Computed values

| Formula | Symmetry | System | Method | Remark | Result |
|---|---|---|---|---|---|
| Ba2PbSnO6 | P4/mmm | - | WC | doubtful | density of states within about 0.2 eV of the Fermi level 0.088 states/eV per atom |
| NbMo5 | Cmmm | +1% (001) biaxial strain | DFT (LDA) | - | density of states within about 0.2 eV of the Fermi level 0.546 states/eV per atom |
| Ni6SbTe2 | I4mm | - | DFT (r2SCAN) | - | density of states within about 0.2 eV of the Fermi level 0.638 states/eV per atom |
| BaFe2P2 | I4/mmm | -3% (100) biaxial strain | DFT (r2SCAN) | - | density of states within about 0.2 eV of the Fermi level 0.460 states/eV per atom |
| RuCo2Si6 | I4/mmm | - | rSCAN | - | density of states within about 0.2 eV of the Fermi level 0.377 states/eV per atom |
| TaRuCoAl | P4mm | +1.5% (001) biaxial strain | DFT-PBEsol | - | density of states within about 0.2 eV of the Fermi level 0.519 states/eV per atom; mean Fermi velocity 3.291 10⁵ m/s; energy relative to the unstrained cell 7.964 meV/atom; mean in-plane stress, positive in tension 6.158 GPa |
| Hf2ZrNb2N5 | Immm | +0.75% (001) biaxial strain | DFT-PBEsol | doubtful: the k-mesh, or the interpolation on it, may be too coarse | density of states within about 0.2 eV of the Fermi level 0.453 states/eV per atom |
| Pb2CGe | R3m | - | revPBE | - | density of states within about 0.2 eV of the Fermi level 0.278 states/eV per atom; mean Fermi velocity 5.403 10⁵ m/s |
| Hf5CN4 | I4/m | - | SCAN | - | density of states within about 0.2 eV of the Fermi level 0.257 states/eV per atom |
| PdSn4 | Ccce | -0.5% strain applied along the [001] axis | DFT-PBEsol | - | density of states within about 0.2 eV of the Fermi level 0.338 states/eV per atom; energy relative to the unstrained cell 0.225 meV/atom; uniaxial stress, positive in tension -0.450 GPa |
| NiCu9 | P-6m2 | - | LAK | - | density of states within about 0.2 eV of the Fermi level 0.379 states/eV per atom; spin polarisation near the Fermi level -18.18 %; largest spin moment on one atom 0.546 μB |
| Ag2CuIn3Sn2 | Pm | - | DFT (LDA) | - | density of states within about 0.2 eV of the Fermi level 0.392 states/eV per atom |
| cupric sulfide | Fm-3m | with the lattice vectors of CuSe | DFT-PBE | - | density of states within about 0.2 eV of the Fermi level 0.670 states/eV per atom; mean Fermi velocity 6.342 10⁵ m/s |
| MnFe2Ni3 | P4/mmm | -1.6% (001) biaxial strain | DFT (LDA) | - | density of states within about 0.2 eV of the Fermi level 1.139 states/eV per atom; spin polarisation near the Fermi level -9.49 %; largest spin moment on one atom 2.060 μB; energy relative to the unstrained cell 6.458 meV/atom; mean in-plane stress, positive in tension -6.823 GPa |
| TaMnB2 | Amm2 | - | DFT-PBEsol | - | density of states within about 0.2 eV of the Fermi level 0.543 states/eV per atom; mean Fermi velocity 3.089 10⁵ m/s; spin polarisation near the Fermi level 35.29 %; largest spin moment on one atom 1.622 μB |
| NaFe2O3 | P-3m1 | +1.5% strain applied along the [1-100] axis | DFT (r2SCAN) | not the ground state; doubtful | density of states within about 0.2 eV of the Fermi level 0.331 states/eV per atom; spin polarisation near the Fermi level -100 % |